Calculated properties

amorphous HfO2 with 6.7 OH/nm², GaCl3 adsorbed on a full inhibitor layer of aniline (bound by aniline + OH* → C6H6N* + H2O; 4.2 per nm²), 1.19 nm² cell by transition-state theory on rev-vdW-DF2//r2SCAN+rVV10 (remark: not checked against measurements; one patch of a glass that a learned potential made; with estimated vibrations) => molecular desorption activation energy from the local Arrhenius slope at 250 °C 0.90 eV, decadic logarithm of the molecular desorption rate constant in s⁻¹ at 150 °C 7.4, decadic logarithm of the molecular desorption rate constant in s⁻¹ at 250 °C 9.5, decadic logarithm of the molecular desorption rate constant in s⁻¹ at 350 °C 10.9